K4ZnSb2 [R-3m] was studied in PET-OMAD-S+D3(BJ) (machine-learned potential), where its wavenumber of the lowest-lying optical phonon at the Brillouin zone centre (negative if imaginary) equals 21.42 1/cm.